DFT results

r2SCAN with HSE06 band edges run on MgHgSi2P4 [I-4, No. 82], Tb replacing Hg (Tb(Hg)) (remark: 4f levels left out) finished: (0/+) defect level above the top of the valence band = 1.95 eV, (0/+) defect level below the bottom of the conduction band = 0.25 eV
r²SCAN run on C15 ScIr2 [Fd-3m], (110) surface, ending in half a plane of Ir over ScIr finished: average surface energy = 2.28 J/m^2, mean surface stress (fxx + fyy)/2 (tension positive) = 2.2 N/m